Calculated properties

crystal  case  method  difference between the numbers of majority- and minority-spin electrons at 0.2 Å  difference between the numbers of majority- and minority-spin electrons at 0.25 Å  difference between the numbers of majority- and minority-spin electrons at 0.3 Å  difference between the numbers of majority- and minority-spin electrons at 0.35 Å  difference between the numbers of majority- and minority-spin electrons at 0.4 Å  difference between the numbers of majority- and minority-spin electrons at 0.45 Å
isolated neutral Ne–Te diatomic system  unrestricted formalism, lowest electronic state obtained  scalar-relativistic r²SCAN  2  2  2  0.00  0.00  0.00